DFT results

| Crystal | Space group | Case | measured | Theory | Remark | Computed band gap Eg [eV] |
|---|---|---|---|---|---|---|
| orthorhombic ZrZnO3 | Pnma, #62 | - | - | r2SCAN | - | 3.79 |
| monoclinic Cd2MgSe3 | Cc, #9 | - | - | LDA | - | 1.11 |
| rock-salt TlBr | Fm-3m, #225 | - | TlBr (CsCl type, Pm-3m): band gap = 2.7 eV (approximate) | DSH | - | 3.53 |
| tetragonal Zn2ScSi | P4/mmm, #123 | - | - | HSE06 | - | 0.00 |
| TiMo5Sb2 | P-4m2 | on the lattice of TiV5Sb2 | - | HSE06 | - | 0.00 |
| monoclinic HgSn2Pb2S5 | Cm, #8 | (010) plane strained biaxially by +1.5%, remaining dimensions unchanged | - | r2SCAN | - | 0.88 |
| NaLiCa2AsP | Pm | 2 + 2 superlattice | - | B3PW91 | - | 2.85 |
| tetragonal RhYBC | P4/nmm, #129 | - | - | HSE06 | - | 0.00 |
| cubic BiAuPt6 | Fm-3m, #225 | - | - | AM05+SOC | - | 0.00 |
| cubic Co3Hf | Pm-3m, #221 | - | - | HSE06 | - | 0.00 |
| NbPd2P2 | P-3m1 | - | - | HSE06 | - | 0.00 |
| CsLiHfF6 | P312 | - | - | DSH | - | 13.17 |
| tetragonal TaScSr2O6 | P4/mmm, #123 | at the lattice parameters of Ba2ScTaO6 | - | vdW-DF-cx | - | 3.01 |
| tetragonal GaZn2La3 | P4/mmm, #123 | (100) biaxial strain, ε = -0.75% | - | rMS-RPBEl | - | 0.00 |
| cubic BiRuTa | F-43m, #216 | at the lattice parameters of TaRuSb | - | HSE06 | - | 1.40 |
| rhombohedral SnMg4S4Te | R3m, #160 | at the lattice parameters of Cd4SnS4Te | - | HSE06 | - | 1.45 |
| rock-salt YN | Fm-3m, #225 | (001) plane strained biaxially by +1.5%, remaining dimensions unchanged | unstrained YN (Fm-3m): band gap = 1.5 eV | HSE06 | - | 1.07 |
| Ge2C3 | C2/m | - | - | GFN1-xTB (tight binding) | doubtful: the gap is so narrow that the bands may be crossed or inverted | 0.02 |
| H4NF-I | - | - | - | HSE06 | - | 7.85 |
| trigonal Bi4S3OCl4 | P3m1, #156 | - | - | DD-RSH-CAM | - | 2.61 |
| rhombohedral ordered Sc0.25In0.25Ga0.5N | R-3m, #166 | (0001) biaxial strain, ε = -1.2% | - | HSE06 | - | 2.61 |
| trigonal SnAgCsCl6 | P312, #149 | - | - | HSE06 | - | 3.50 |
| trigonal AgLaMgP2 | P3m1, #156 | - | - | HSE06 | - | 1.28 |
| orthorhombic SnCu2S3 | Imm2, #44 | (001) biaxial strain, ε = +2% | - | rSCAN | - | 0.00 |